First-principles data

β-silicon nitride, Hf at the Si position complexed with antisite Si on the N sublattice, charge 0, spin 1/2, on the N site with 3 Si at a mean 1.74 Å, about C1 symmetry, nucleus: Si with 4 N at 1.71 to 1.76 Å, 3.49 Å from the atom with the most spin | DD-PBE0 on HSE06 geometries (remark: the isotropic part lacks core polarization) | isotropic ²⁹Si hyperfine coupling a: -10.3 MHz | axial ²⁹Si hyperfine coupling b (A∥ = a + 2b): -0.30 MHz